Simulation summary

Crystal; Space group; Case; Method; Result
ordered Ca2Al0.5Ga1.5O5; No. 42; -; DD-RSH-CAM; calculated minimum vertical band gap 6.187 eV
LuSi2NbO8; No. 119; -; sX-LDA; calculated minimum vertical band gap 4.332 eV
ordered In0.25Ga0.25Al0.5Sb0.5As0.5; No. 8; +2.4% uniaxial strain along [010]; M06-2X; calculated minimum vertical band gap 3.387 eV
Al5InN6; No. 157; -; DD-RSH-CAM; calculated minimum vertical band gap 5.008 eV
Al2CO; P-4m2; +1% biaxial strain in the (001) plane; RS-DDH; calculated minimum vertical band gap 2.693 eV
Zn2CdSeTe2; No. 156; -; DFT-r2SCAN; calculated minimum vertical band gap 0.642 eV
Sn2HfGeN4; Cm; +1% uniaxial strain along [010]; DFT-PBEsol; calculated minimum vertical band gap 1.586 eV
Bi4InTl3Ba4; No. 8; -; DFT-HSE06; "calculated minimum vertical band gap 1.158 eV; hole eff. mass (directional harmonic avg.) 0.364 m_0"